Relaxed structures from a DFT study of Cl on C's site at the threading edge (a-type) dislocation in SiC (P63mc)

They can include metastable forms and reference structures, such as a clean host or a free molecule. Learned potentials proposed many of the starting structures, and made any amorphous part.

The defect in the perfect supercell (C239ClSi240, charge -1), relaxed in r2SCAN:
480
Lattice="15.3883 -15.992 0 15.3883 15.992 0 0 0 10.0766" pbc="T T T"
Si 18.41 -10.652 0.039
Si 15.436 -10.648 0.03
Si 20.005 -7.991 -0.001
Si 23.078 -7.996 -0.001
Si 15.386 -5.323 -0.001
Si 18.469 -5.323 0
Si 21.543 -5.327 -0.001
Si 24.616 -5.336 0
Si 20.003 -2.661 -0.001
Si 23.076 -2.664 0
Si 21.541 0.001 -0.001
Si 27.711 -0.05 0.03
Si 13.813 13.37 0.039
Si 3.336 -0.151 0.084
Si 16.933 -12.622 0.248
Si 30.169 -0.359 0.248
C 16.94 -13.353 1.948
C 13.852 -13.329 1.881
C 12.303 -10.659 1.886
C 15.348 -10.619 1.917
C 18.515 -10.616 1.923
C 7.697 -8 1.886
C 10.773 -7.995 1.887
C 13.844 -7.977 1.887
C 16.927 -7.984 1.889
C 20.011 -7.977 1.888
C 6.163 -5.34 1.885
C 9.238 -5.333 1.886
C 12.31 -5.323 1.887
C 15.387 -5.32 1.888
C 18.466 -5.321 1.888
C 21.543 -5.324 1.888
C 24.614 -5.336 1.888
C 4.633 -2.683 1.884
C 7.705 -2.671 1.886
C 10.777 -2.663 1.886
C 13.851 -2.66 1.887
C 16.926 -2.659 1.887
C 20.001 -2.661 1.888
C 23.075 -2.665 1.888
C 26.151 -2.672 1.889
C 0.029 0 1.948
C 3.11 -0.02 1.893
C 6.178 -0.007 1.884
C 9.244 -0.001 1.885
C 12.315 0.002 1.886
C 15.389 0.004 1.887
C 18.463 0.003 1.887
C 21.535 0.001 1.888
C 24.602 -0.003 1.888
C 27.642 0.013 1.917
C 4.625 2.667 1.883
C 7.701 2.664 1.885
C 10.776 2.666 1.886
C 13.851 2.667 1.887
C 16.928 2.667 1.887
C 20.004 2.666 1.887
C 23.08 2.665 1.888
C 26.154 2.671 1.886
C 6.165 5.331 1.887
C 9.236 5.328 1.887
C 12.312 5.329 1.887
C 15.389 5.33 1.887
C 18.467 5.329 1.887
C 21.544 5.329 1.887
C 24.619 5.331 1.887
C 7.692 7.995 1.888
C 10.767 7.988 1.888
C 13.849 7.992 1.888
C 16.93 7.99 1.887
C 20.008 7.991 1.886
C 12.298 10.643 1.888
C 15.392 10.648 1.886
C 18.471 10.653 1.885
C 13.834 13.259 1.923
C 16.929 13.316 1.883
Si 16.932 -11.505 2.435
Si 29.201 -0.917 2.435
Si 15.395 -14.22 2.512
Si 13.845 -11.54 2.52
Si 9.238 -8.888 2.517
Si 12.317 -8.885 2.517
Si 15.377 -8.866 2.528
Si 18.479 -8.864 2.53
Si 21.539 -8.882 2.518
Si 7.702 -6.227 2.517
Si 10.778 -6.222 2.518
Si 13.849 -6.211 2.517
Si 16.927 -6.211 2.517
Si 20.006 -6.21 2.518
Si 23.078 -6.219 2.519
Si 6.17 -3.568 2.518
Si 9.243 -3.559 2.517
Si 12.315 -3.552 2.518
Si 21.541 -3.551 2.519
Si 24.614 -3.557 2.517
Si 15.39 -3.55 2.519
Si 18.465 -3.549 2.519
Si 1.538 -0.9 2.511
Si 4.656 -0.913 2.524
Si 7.713 -0.894 2.518
Si 10.78 -0.889 2.517
Si 13.853 -0.886 2.518
Si 16.927 -0.885 2.518
Si 20.002 -0.886 2.519
Si 23.074 -0.889 2.517
Si 26.137 -0.889 2.528
Si 3.086 1.781 2.511
Si 6.164 1.778 2.513
Si 9.238 1.778 2.517
Si 12.314 1.779 2.517
Si 15.39 1.779 2.518
Si 18.467 1.778 2.518
Si 21.544 1.776 2.518
Si 24.623 1.773 2.517
Si 27.687 1.774 2.52
Si 7.696 4.445 2.515
Si 10.773 4.444 2.518
Si 13.85 4.444 2.518
Si 16.928 4.443 2.518
Si 20.006 4.441 2.518
Si 23.085 4.44 2.518
Si 26.16 4.442 2.515
Si 4.624 4.461 2.525
Si 9.229 7.106 2.518
Si 12.308 7.107 2.518
Si 15.387 7.107 2.517
Si 18.467 7.104 2.517
Si 21.547 7.103 2.517
Si 10.764 9.765 2.517
Si 13.844 9.773 2.517
Si 16.926 9.767 2.515
Si 20.009 9.766 2.516
Si 12.298 12.414 2.529
Si 15.375 12.42 2.525
Si 18.469 12.428 2.513
C 15.384 -14.214 4.405
C 13.848 -11.548 4.413
C 16.928 -11.523 4.389
C 9.237 -8.886 4.413
C 12.314 -8.883 4.413
C 15.389 -8.867 4.419
C 18.465 -8.867 4.421
C 21.54 -8.885 4.414
C 7.7 -6.223 4.412
C 10.776 -6.22 4.412
C 13.85 -6.212 4.413
C 16.927 -6.206 4.41
C 20.003 -6.213 4.414
C 23.076 -6.222 4.413
C 6.166 -3.562 4.411
C 9.241 -3.557 4.412
C 12.314 -3.551 4.413
C 21.538 -3.552 4.414
C 24.609 -3.561 4.41
C 15.388 -3.547 4.413
C 18.464 -3.547 4.413
C 1.548 -0.898 4.403
C 4.638 -0.902 4.407
C 7.706 -0.894 4.411
C 10.778 -0.889 4.412
C 13.852 -0.885 4.412
C 16.927 -0.884 4.413
C 20.002 -0.886 4.413
C 23.075 -0.889 4.413
C 26.144 -0.899 4.419
C 29.214 -0.905 4.389
C 3.089 1.771 4.403
C 6.164 1.771 4.406
C 9.238 1.776 4.411
C 12.313 1.778 4.412
C 15.389 1.779 4.412
C 18.466 1.779 4.413
C 21.543 1.777 4.413
C 24.62 1.774 4.413
C 27.696 1.776 4.413
C 4.62 4.439 4.418
C 7.695 4.441 4.412
C 10.772 4.442 4.413
C 13.85 4.443 4.412
C 16.928 4.443 4.412
C 20.006 4.442 4.413
C 23.084 4.441 4.413
C 26.161 4.441 4.413
C 9.229 7.105 4.413
C 12.309 7.107 4.413
C 15.388 7.107 4.413
C 18.468 7.106 4.412
C 21.547 7.105 4.412
C 10.765 9.767 4.414
C 13.847 9.772 4.414
C 16.928 9.77 4.412
C 20.01 9.768 4.411
C 12.295 12.427 4.421
C 15.392 12.434 4.418
C 18.475 12.431 4.406
Si 13.843 -13.324 5.028
Si 16.924 -13.294 4.978
Si 12.315 -10.662 5.038
Si 15.393 -10.653 5.027
Si 18.459 -10.652 5.029
Si 7.7 -8.002 5.036
Si 10.778 -7.999 5.036
Si 13.852 -7.991 5.04
Si 16.927 -7.982 5.037
Si 20.002 -7.99 5.042
Si 23.077 -7.997 5.037
Si 6.162 -5.34 5.034
Si 9.24 -5.335 5.036
Si 12.315 -5.33 5.037
Si 15.389 -5.325 5.037
Si 18.465 -5.325 5.037
Si 21.54 -5.329 5.038
Si 24.614 -5.334 5.037
Si 4.626 -2.681 5.031
Si 7.705 -2.671 5.035
Si 10.778 -2.666 5.036
Si 13.852 -2.662 5.037
Si 16.927 -2.662 5.037
Si 20.003 -2.663 5.037
Si 23.077 -2.666 5.037
Si 26.146 -2.673 5.037
Si 3.094 -0.011 4.991
Si 6.171 -0.002 5.031
Si 9.242 0 5.035
Si 12.315 0.002 5.036
Si 15.39 0.003 5.037
Si 18.466 0.002 5.037
Si 21.542 0 5.037
Si 24.617 -0.004 5.04
Si 27.693 -0.01 5.027
Si 30.746 -0.016 4.978
Si 4.625 2.665 5.028
Si 7.699 2.667 5.033
Si 10.775 2.667 5.035
Si 13.851 2.668 5.036
Si 16.929 2.667 5.036
Si 20.007 2.665 5.037
Si 23.085 2.663 5.037
Si 26.162 2.662 5.038
Si 6.152 5.332 5.04
Si 9.231 5.331 5.037
Si 12.31 5.332 5.037
Si 15.389 5.332 5.036
Si 18.468 5.33 5.036
Si 21.547 5.327 5.036
Si 24.626 5.327 5.037
Si 10.767 7.995 5.037
Si 13.848 7.997 5.037
Si 16.927 7.995 5.036
Si 20.008 7.991 5.035
Si 12.303 10.659 5.041
Si 15.386 10.66 5.039
Si 18.468 10.654 5.033
Si 13.837 13.326 5.029
Si 16.931 13.317 5.028
C 13.845 -13.325 6.908
C 16.931 -13.312 6.891
C 12.313 -10.659 6.927
C 15.39 -10.655 6.917
C 18.466 -10.657 6.919
C 7.698 -7.999 6.924
C 10.775 -7.996 6.925
C 13.85 -7.991 6.927
C 16.928 -7.98 6.917
C 20.004 -7.992 6.929
C 6.162 -5.336 6.923
C 9.238 -5.333 6.924
C 12.312 -5.328 6.925
C 15.388 -5.323 6.925
C 18.466 -5.324 6.925
C 21.541 -5.329 6.926
C 24.616 -5.335 6.925
C 4.626 -2.672 6.921
C 7.703 -2.67 6.923
C 10.776 -2.665 6.924
C 13.851 -2.661 6.925
C 16.927 -2.661 6.926
C 20.002 -2.662 6.926
C 23.077 -2.666 6.925
C 26.147 -2.674 6.917
C 3.099 -0.014 6.896
C 6.165 -0.006 6.921
C 9.24 -0.002 6.923
C 12.314 0.002 6.924
C 15.389 0.003 6.925
C 18.465 0.003 6.926
C 21.541 0.001 6.926
C 24.617 -0.002 6.928
C 27.694 -0.006 6.917
C 4.626 2.66 6.915
C 7.698 2.664 6.923
C 10.774 2.666 6.924
C 13.851 2.667 6.925
C 16.927 2.667 6.925
C 20.005 2.666 6.925
C 23.082 2.664 6.925
C 26.159 2.662 6.927
C 6.154 5.331 6.928
C 9.232 5.33 6.925
C 12.311 5.331 6.925
C 15.389 5.331 6.925
C 18.467 5.33 6.925
C 21.545 5.329 6.925
C 24.623 5.329 6.926
C 7.691 7.995 6.926
C 10.77 7.993 6.926
C 13.848 7.995 6.925
C 16.927 7.994 6.925
C 20.007 7.993 6.924
C 12.307 10.657 6.928
C 15.386 10.659 6.928
C 18.47 10.656 6.922
C 13.845 13.322 6.919
C 16.936 13.318 6.915
C 15.377 15.979 6.891
Si 1.537 0.888 7.254
Si 15.373 -12.43 7.545
Si 18.479 -12.432 7.548
Si 3.083 -1.797 7.54
Si 4.635 0.892 7.54
Si 29.222 0.896 7.545
Si 15.388 14.198 7.548
Si 12.31 -12.439 7.558
Si 10.777 -9.775 7.559
Si 13.854 -9.77 7.569
Si 16.926 -9.756 7.551
Si 19.999 -9.769 7.572
Si 9.238 -7.112 7.556
Si 12.314 -7.107 7.559
Si 15.389 -7.102 7.559
Si 18.465 -7.102 7.559
Si 21.541 -7.106 7.56
Si 4.622 -4.455 7.551
Si 7.701 -4.449 7.555
Si 10.776 -4.443 7.556
Si 13.851 -4.439 7.557
Si 16.928 -4.439 7.558
Si 20.004 -4.439 7.558
Si 23.079 -4.442 7.558
Si 26.154 -4.445 7.559
Si 6.167 -1.785 7.551
Si 9.241 -1.779 7.555
Si 12.315 -1.775 7.556
Si 15.39 -1.774 7.557
Si 18.466 -1.775 7.557
Si 21.542 -1.776 7.558
Si 24.617 -1.779 7.559
Si 27.683 -1.786 7.551
Si 7.705 0.89 7.552
Si 10.778 0.89 7.555
Si 13.852 0.891 7.556
Si 16.928 0.89 7.556
Si 20.005 0.889 7.557
Si 23.083 0.887 7.559
Si 26.159 0.883 7.569
Si 24.625 3.55 7.559
Si 6.16 3.558 7.556
Si 9.236 3.556 7.555
Si 12.313 3.556 7.556
Si 15.39 3.555 7.556
Si 18.468 3.553 7.556
Si 21.546 3.551 7.557
Si 7.691 6.22 7.559
Si 10.77 6.219 7.557
Si 13.849 6.22 7.556
Si 16.928 6.218 7.556
Si 20.008 6.215 7.556
Si 23.087 6.214 7.556
Si 9.229 8.883 7.558
Si 12.308 8.884 7.56
Si 15.386 8.884 7.558
Si 18.467 8.878 7.555
Si 21.548 8.877 7.555
Si 16.926 11.541 7.556
Si 13.842 11.551 7.572
C 15.336 -12.416 9.411
C 18.531 -12.427 9.413
C 16.927 -9.712 9.424
C 4.627 -4.465 9.446
C 7.701 -4.449 9.45
C 3.108 -1.815 9.443
C 6.174 -1.789 9.447
C 9.242 -1.777 9.45
C 27.646 -1.808 9.423
Cl 1.554 0.878 9.439
C 4.663 0.879 9.444
C 7.717 0.89 9.446
C 10.78 0.89 9.449
C 29.192 0.921 9.411
C 6.165 3.552 9.449
C 9.239 3.554 9.449
C 18.468 8.876 9.449
C 21.548 8.875 9.449
C 16.933 11.539 9.449
C 15.411 14.15 9.412
C 12.306 -12.436 9.45
C 10.772 -9.772 9.452
C 13.852 -9.756 9.458
C 19.998 -9.76 9.46
C 9.235 -7.11 9.45
C 12.307 -7.099 9.452
C 15.383 -7.09 9.453
C 18.471 -7.091 9.453
C 21.546 -7.101 9.453
C 26.149 -4.456 9.452
C 10.773 -4.439 9.45
C 13.848 -4.434 9.451
C 16.927 -4.435 9.452
C 20.005 -4.435 9.452
C 23.079 -4.441 9.452
C 12.313 -1.773 9.45
C 15.388 -1.772 9.451
C 18.463 -1.773 9.451
C 21.537 -1.774 9.451
C 24.605 -1.78 9.453
C 13.852 0.891 9.45
C 16.926 0.891 9.451
C 20.001 0.89 9.451
C 23.073 0.889 9.452
C 26.148 0.878 9.458
C 12.314 3.554 9.45
C 15.389 3.554 9.451
C 18.466 3.554 9.451
C 21.543 3.553 9.451
C 24.619 3.552 9.452
C 7.693 6.217 9.452
C 10.771 6.215 9.451
C 13.85 6.217 9.451
C 16.928 6.217 9.451
C 20.006 6.215 9.45
C 23.084 6.216 9.451
C 9.229 8.878 9.452
C 12.306 8.875 9.452
C 15.388 8.881 9.452
C 13.835 11.546 9.46
Si 13.848 -13.327 10.066
Si 12.322 -10.658 10.073
Si 7.7 -8.003 10.074
Si 10.776 -7.998 10.075
Si 13.849 -7.991 10.075
Si 16.928 -7.973 10.071
Si 6.166 -5.346 10.073
Si 9.24 -5.336 10.074
Si 12.312 -5.328 10.075
Si 4.653 -2.707 10.074
Si 7.712 -2.676 10.074
Si 10.779 -2.666 10.074
Si 13.851 -2.662 10.075
Si 16.927 -2.662 10.075
Si 26.14 -2.678 10.071
Si 6.208 -0.013 10.075
Si 9.25 -0.001 10.074
Si 12.317 0.002 10.074
Si 15.39 0.002 10.075
Si 18.465 0.002 10.075
Si 24.617 -0.001 10.075
Si 4.625 2.677 10.074
Si 7.702 2.672 10.074
Si 10.776 2.668 10.074
Si 13.852 2.667 10.074
Si 16.928 2.666 10.075
Si 20.006 2.665 10.075
Si 23.084 2.663 10.075
Si 26.162 2.653 10.073
Si 6.142 5.339 10.074
Si 9.231 5.332 10.075
Si 12.31 5.332 10.075
Si 15.388 5.331 10.074
Si 18.466 5.329 10.074
Si 21.546 5.327 10.074
Si 24.626 5.326 10.075
Si 10.768 7.993 10.075
Si 13.847 7.996 10.075
Si 16.924 7.994 10.074
Si 20.007 7.989 10.074
Si 18.464 10.649 10.074
Si 12.306 10.658 10.075
Si 15.374 10.666 10.074
Si 16.921 13.311 10.073

The defect in the perfect supercell (C239ClSi240, charge -1), relaxed in r2SCAN:
480
Lattice="15.3883 -15.992 0 15.3883 15.992 0 0 0 10.0766" pbc="T T T"
Si 12.313 -10.657 0.014
Si 18.464 -10.654 0.015
Si 10.772 -7.996 0.002
Si 13.848 -7.994 0.002
Si 16.929 -7.993 0.002
Si 20.006 -7.994 0.003
Si 15.389 -5.33 0
Si 18.467 -5.328 0
Si 21.544 -5.33 0
Si 24.62 -5.334 0.002
Si 16.927 -2.665 -0.001
Si 20.004 -2.664 0
Si 23.081 -2.665 0.002
Si 18.465 0 -0.001
Si 21.543 0 0.002
Si 24.619 -0.005 0.014
Si 4.617 2.671 0.002
Si 23.083 2.663 0.003
Si 26.161 2.664 0.007
Si 6.154 5.333 0.002
Si 9.232 5.33 -0.001
Si 24.623 5.33 0.002
Si 7.693 7.995 0
Si 10.77 7.993 0.002
Si 13.846 7.993 0.002
Si 12.303 10.658 0.015
Si 15.383 10.656 0.002
C 13.785 -13.31 1.833
C 17.007 -13.327 1.832
C 15.388 -10.577 1.845
C 26.087 -2.709 1.845
C 27.653 0.046 1.833
C 13.89 13.255 1.832
C 18.453 -10.652 1.898
C 12.318 -10.647 1.897
C 7.695 -7.998 1.886
C 10.769 -7.987 1.888
C 13.839 -7.972 1.888
C 16.936 -7.973 1.888
C 20.005 -7.99 1.889
C 24.606 -5.352 1.889
C 6.162 -5.339 1.885
C 9.234 -5.328 1.886
C 12.307 -5.32 1.887
C 15.387 -5.323 1.888
C 18.466 -5.321 1.888
C 21.539 -5.331 1.889
C 4.639 -2.679 1.881
C 7.704 -2.666 1.884
C 10.774 -2.661 1.886
C 13.849 -2.661 1.887
C 16.923 -2.661 1.887
C 19.995 -2.663 1.888
C 23.057 -2.667 1.889
Cl 0.019 -0.011 1.852
C 3.128 -0.014 1.875
C 6.179 0.001 1.881
C 9.242 0.001 1.885
C 12.313 0.002 1.886
C 15.387 0.002 1.887
C 18.461 0.001 1.887
C 21.534 -0.001 1.889
C 24.612 -0.014 1.897
C 4.632 2.664 1.888
C 7.702 2.665 1.885
C 10.775 2.665 1.886
C 13.851 2.665 1.887
C 16.926 2.665 1.887
C 20.003 2.664 1.887
C 23.079 2.664 1.889
C 26.147 2.672 1.892
C 6.153 5.328 1.889
C 9.232 5.327 1.888
C 12.311 5.328 1.887
C 15.389 5.328 1.887
C 18.467 5.326 1.886
C 21.545 5.327 1.887
C 24.621 5.332 1.889
C 7.689 7.988 1.888
C 10.767 7.988 1.889
C 13.849 7.994 1.888
C 16.93 7.986 1.885
C 20.009 7.986 1.885
C 15.396 10.644 1.888
C 18.477 10.638 1.881
C 12.296 10.664 1.897
C 16.963 13.287 1.875
Si 16.845 -11.555 2.541
Si 13.921 -11.547 2.533
Si 9.237 -8.886 2.516
Si 12.311 -8.881 2.516
Si 15.388 -8.851 2.501
Si 18.464 -8.883 2.517
Si 21.538 -8.886 2.517
Si 7.701 -6.225 2.517
Si 10.774 -6.217 2.517
Si 13.845 -6.209 2.518
Si 16.931 -6.209 2.518
Si 20.002 -6.217 2.518
Si 23.075 -6.228 2.518
Si 6.174 -3.565 2.514
Si 9.24 -3.555 2.517
Si 15.387 -3.55 2.518
Si 21.533 -3.553 2.519
Si 24.591 -3.571 2.501
Si 12.312 -3.55 2.517
Si 18.463 -3.55 2.518
Si 26.192 -0.953 2.533
Si 4.668 -0.902 2.512
Si 7.711 -0.89 2.515
Si 10.777 -0.887 2.517
Si 13.851 -0.887 2.518
Si 16.926 -0.887 2.518
Si 20.002 -0.888 2.518
Si 23.079 -0.889 2.517
Si 3.09 1.784 2.506
Si 6.165 1.783 2.516
Si 9.238 1.779 2.517
Si 12.313 1.778 2.517
Si 15.389 1.777 2.518
Si 18.466 1.776 2.518
Si 21.544 1.774 2.517
Si 24.621 1.762 2.516
Si 27.694 1.779 2.497
Si 7.691 4.443 2.517
Si 10.771 4.443 2.518
Si 13.849 4.442 2.518
Si 16.927 4.44 2.518
Si 20.007 4.438 2.518
Si 23.088 4.437 2.518
Si 26.172 4.448 2.516
Si 4.6 4.451 2.516
Si 9.229 7.106 2.518
Si 12.307 7.108 2.516
Si 15.385 7.106 2.517
Si 18.468 7.1 2.517
Si 21.549 7.1 2.517
Si 10.769 9.772 2.517
Si 13.833 9.779 2.516
Si 16.926 9.758 2.516
Si 20.015 9.757 2.515
Si 15.387 12.42 2.506
Si 18.503 12.398 2.512
Si 12.274 12.511 2.542
Si 1.791 -1.036 2.587
Si 15.394 -13.489 2.729
Si 28.611 -1.259 2.729
C 15.394 -14.189 4.446
C 13.835 -11.527 4.43
C 16.945 -11.526 4.435
C 9.234 -8.884 4.412
C 12.308 -8.872 4.413
C 15.387 -8.871 4.405
C 18.468 -8.873 4.414
C 21.541 -8.885 4.413
C 7.698 -6.221 4.411
C 10.772 -6.214 4.413
C 13.848 -6.21 4.413
C 16.926 -6.211 4.413
C 20.002 -6.215 4.414
C 23.075 -6.224 4.413
C 6.164 -3.559 4.409
C 9.237 -3.553 4.411
C 18.462 -3.55 4.413
C 21.536 -3.555 4.413
C 24.609 -3.561 4.405
C 12.311 -3.55 4.412
C 15.387 -3.549 4.413
C 1.562 -0.904 4.406
C 4.632 -0.895 4.405
C 7.702 -0.89 4.41
C 10.775 -0.887 4.412
C 13.85 -0.886 4.412
C 16.925 -0.887 4.413
C 19.999 -0.888 4.414
C 23.07 -0.891 4.414
C 26.132 -0.889 4.43
C 29.217 -0.909 4.447
C 3.081 1.777 4.406
C 6.161 1.775 4.411
C 9.236 1.777 4.412
C 12.312 1.777 4.412
C 15.388 1.777 4.412
C 18.465 1.777 4.413
C 21.541 1.776 4.413
C 24.617 1.777 4.413
C 27.702 1.774 4.407
C 4.618 4.444 4.413
C 7.694 4.441 4.413
C 10.772 4.441 4.412
C 13.85 4.441 4.412
C 16.927 4.441 4.412
C 20.005 4.44 4.413
C 23.081 4.442 4.413
C 26.158 4.445 4.413
C 9.229 7.103 4.413
C 12.309 7.105 4.412
C 15.389 7.104 4.412
C 18.468 7.103 4.412
C 21.546 7.104 4.412
C 10.762 9.762 4.414
C 13.848 9.766 4.413
C 16.931 9.766 4.411
C 20.011 9.766 4.41
C 12.298 12.408 4.435
C 15.388 12.432 4.406
C 18.478 12.425 4.405
Si 15.387 -10.652 5.037
Si 12.302 -10.648 5.041
Si 18.474 -10.646 5.043
Si 7.698 -8 5.036
Si 10.773 -7.993 5.036
Si 13.85 -7.991 5.033
Si 16.925 -7.99 5.033
Si 20.003 -7.991 5.037
Si 6.162 -5.337 5.034
Si 9.236 -5.331 5.035
Si 12.312 -5.328 5.036
Si 15.388 -5.327 5.037
Si 18.465 -5.328 5.037
Si 21.54 -5.33 5.037
Si 24.615 -5.333 5.033
Si 4.628 -2.673 5.031
Si 7.701 -2.667 5.034
Si 10.775 -2.664 5.036
Si 13.85 -2.664 5.036
Si 16.926 -2.664 5.037
Si 20.002 -2.665 5.037
Si 23.078 -2.668 5.033
Si 26.151 -2.671 5.037
Si 3.102 0.01 5.032
Si 6.168 0.001 5.034
Si 9.239 0.001 5.035
Si 12.313 0.001 5.036
Si 15.389 0.001 5.037
Si 18.465 0 5.037
Si 21.54 -0.002 5.037
Si 24.605 0.001 5.041
Si 30.765 0.005 4.987
Si 4.621 2.671 5.03
Si 7.697 2.667 5.035
Si 10.774 2.666 5.036
Si 13.851 2.666 5.036
Si 16.928 2.664 5.036
Si 20.006 2.663 5.036
Si 23.083 2.663 5.036
Si 26.159 2.665 5.029
Si 6.154 5.332 5.036
Si 9.231 5.33 5.036
Si 12.31 5.331 5.036
Si 15.389 5.329 5.036
Si 18.468 5.327 5.036
Si 21.546 5.327 5.036
Si 24.623 5.329 5.036
Si 7.69 7.994 5.037
Si 10.766 7.993 5.037
Si 13.848 7.993 5.035
Si 16.928 7.989 5.035
Si 20.009 7.988 5.035
Si 12.3 10.644 5.043
Si 18.471 10.647 5.034
Si 15.385 10.652 5.03
Si 16.93 13.298 5.031
Si 13.834 -13.303 5.055
Si 16.94 -13.3 5.058
Si 27.67 0 5.055
Si 13.832 13.299 5.058
C 13.841 -13.314 6.933
C 16.941 -13.313 6.933
C 12.301 -10.652 6.928
C 15.389 -10.652 6.928
C 18.477 -10.651 6.93
C 7.695 -7.997 6.925
C 10.77 -7.992 6.926
C 13.848 -7.99 6.923
C 16.928 -7.99 6.923
C 20.006 -7.992 6.927
C 6.158 -5.334 6.923
C 9.234 -5.33 6.924
C 12.31 -5.327 6.925
C 15.388 -5.328 6.926
C 18.465 -5.327 6.926
C 21.542 -5.33 6.926
C 24.617 -5.335 6.923
C 4.623 -2.671 6.919
C 7.698 -2.666 6.923
C 10.773 -2.664 6.924
C 13.849 -2.664 6.925
C 16.925 -2.664 6.926
C 20.002 -2.664 6.926
C 23.078 -2.667 6.923
C 26.152 -2.672 6.928
C 0.004 -0.004 6.896
C 3.093 -0.005 6.911
C 6.162 -0.001 6.922
C 9.236 0 6.923
C 12.312 0 6.925
C 15.388 0.001 6.925
C 18.463 0 6.926
C 21.539 0 6.926
C 24.609 0.003 6.928
C 27.683 0 6.933
C 4.622 2.667 6.921
C 7.697 2.665 6.924
C 10.773 2.665 6.925
C 13.85 2.665 6.925
C 16.927 2.664 6.925
C 20.003 2.664 6.925
C 23.079 2.666 6.926
C 26.156 2.667 6.921
C 6.157 5.331 6.926
C 9.233 5.328 6.925
C 12.311 5.328 6.925
C 15.388 5.328 6.925
C 18.466 5.328 6.925
C 21.543 5.329 6.925
C 24.619 5.332 6.926
C 7.693 7.994 6.926
C 10.77 7.99 6.926
C 13.849 7.99 6.926
C 16.928 7.991 6.924
C 20.007 7.992 6.924
C 12.307 10.644 6.93
C 15.389 10.653 6.921
C 18.47 10.654 6.922
C 13.844 13.306 6.933
C 16.938 13.314 6.911
Si 3.086 -1.783 7.543
Si 1.56 0.9 7.505
Si 29.219 0.899 7.514
Si 15.388 14.189 7.505
Si 12.297 -12.427 7.561
Si 15.388 -12.426 7.56
Si 18.48 -12.422 7.561
Si 10.769 -9.77 7.563
Si 13.843 -9.768 7.556
Si 16.933 -9.767 7.557
Si 20.008 -9.767 7.564
Si 9.234 -7.108 7.557
Si 12.311 -7.106 7.557
Si 15.388 -7.107 7.557
Si 18.466 -7.105 7.558
Si 21.543 -7.105 7.558
Si 26.157 -4.451 7.557
Si 4.62 -4.449 7.552
Si 7.697 -4.444 7.555
Si 10.773 -4.442 7.556
Si 13.85 -4.442 7.557
Si 16.927 -4.441 7.557
Si 20.005 -4.441 7.558
Si 23.082 -4.442 7.558
Si 6.162 -1.778 7.552
Si 9.237 -1.777 7.555
Si 12.312 -1.776 7.556
Si 15.389 -1.777 7.557
Si 18.465 -1.777 7.557
Si 21.542 -1.777 7.558
Si 24.614 -1.774 7.557
Si 27.688 -1.784 7.56
Si 4.628 0.894 7.551
Si 7.7 0.891 7.554
Si 10.775 0.889 7.555
Si 13.851 0.889 7.556
Si 16.927 0.888 7.557
Si 20.004 0.887 7.558
Si 23.078 0.889 7.563
Si 26.143 0.893 7.561
Si 6.159 3.557 7.556
Si 9.235 3.555 7.556
Si 12.312 3.554 7.556
Si 15.389 3.552 7.556
Si 18.467 3.551 7.556
Si 21.544 3.551 7.557
Si 24.619 3.554 7.558
Si 7.694 6.219 7.558
Si 10.771 6.217 7.558
Si 13.849 6.216 7.557
Si 16.927 6.214 7.556
Si 20.006 6.214 7.556
Si 23.083 6.216 7.557
Si 9.231 8.882 7.558
Si 12.307 8.877 7.564
Si 15.387 8.877 7.556
Si 18.468 8.875 7.554
Si 21.546 8.879 7.555
Si 13.842 11.528 7.56
Si 16.927 11.535 7.551
C 12.303 -12.432 9.446
C 18.478 -12.43 9.444
C 13.841 -9.765 9.443
C 16.936 -9.764 9.443
C 26.158 -4.456 9.443
C 4.62 -4.449 9.447
C 7.695 -4.443 9.449
C 3.088 -1.784 9.44
C 6.161 -1.778 9.447
C 9.236 -1.776 9.449
C 24.611 -1.774 9.443
C 1.566 0.89 9.403
C 4.624 0.889 9.446
C 7.7 0.889 9.448
C 10.774 0.889 9.45
C 26.151 0.891 9.446
C 29.234 0.89 9.412
C 16.927 6.214 9.45
C 18.467 8.877 9.448
C 21.544 8.881 9.449
C 13.848 11.533 9.444
C 16.93 11.54 9.446
C 15.4 14.189 9.403
C 15.393 -12.431 9.451
C 10.769 -9.77 9.455
C 20.008 -9.77 9.456
C 9.232 -7.106 9.451
C 12.308 -7.103 9.451
C 15.388 -7.104 9.452
C 18.468 -7.103 9.451
C 21.544 -7.106 9.452
C 10.771 -4.44 9.45
C 13.849 -4.44 9.451
C 16.926 -4.44 9.452
C 20.004 -4.44 9.452
C 23.081 -4.443 9.452
C 12.311 -1.775 9.45
C 15.387 -1.775 9.451
C 18.463 -1.776 9.451
C 21.539 -1.776 9.451
C 27.695 -1.786 9.451
C 13.85 0.889 9.45
C 16.926 0.888 9.451
C 20.002 0.888 9.451
C 23.078 0.889 9.455
C 6.159 3.553 9.451
C 9.236 3.553 9.45
C 12.312 3.552 9.45
C 15.388 3.552 9.451
C 18.465 3.552 9.451
C 21.542 3.553 9.451
C 24.619 3.554 9.452
C 7.695 6.217 9.452
C 10.772 6.215 9.451
C 13.85 6.215 9.451
C 20.005 6.215 9.45
C 23.081 6.218 9.451
C 9.231 8.879 9.451
C 12.309 8.878 9.456
C 15.389 8.878 9.45
Si 0.009 -0.007 9.731
Si 13.843 -13.315 10.065
Si 16.942 -13.317 10.063
Si 15.389 -10.632 10.069
Si 7.697 -8 10.075
Si 6.16 -5.337 10.072
Si 9.235 -5.332 10.074
Si 12.31 -5.33 10.075
Si 4.629 -2.674 10.067
Si 7.7 -2.667 10.072
Si 10.774 -2.665 10.074
Si 13.85 -2.665 10.075
Si 26.135 -2.682 10.069
Si 3.095 -0.007 10.056
Si 6.165 0 10.069
Si 9.238 0.001 10.073
Si 12.313 0 10.074
Si 15.389 0 10.075
Si 27.686 -0.002 10.065
Si 7.697 2.668 10.074
Si 10.773 2.666 10.074
Si 13.85 2.665 10.074
Si 16.927 2.664 10.075
Si 20.005 2.663 10.075
Si 12.31 5.33 10.075
Si 15.388 5.328 10.075
Si 18.466 5.327 10.074
Si 21.545 5.327 10.075
Si 16.926 7.99 10.074
Si 20.007 7.989 10.073
Si 18.47 10.65 10.069
Si 13.848 13.307 10.063
Si 16.941 13.313 10.056
